First-principles data

| crystal | case | functional | interatomic distance from Se to its 3rd nearest In among the neighbours of Se and of its original site [Å] | stretching constant k(Se–In) for the 3rd nearest In among atoms neighboring Se or its starting site [eV/Å²] | selenium–indium separation for the 4th closest In in the combined coordination environment of Se and its unrelaxed site [Å] | radial force constant for the 4th shortest Se–In contact (counting In atoms neighbouring Se or its unrelaxed site) [eV/Å²] |
|---|---|---|---|---|---|---|
| bixbyite indium oxide | substitutional Se impurity at the O site, charge state +4, Se relaxed off-center, resembling an interstitial–vacancy pair | r²SCAN | 3.45 | 1.0 | 3.77 | 0.7 |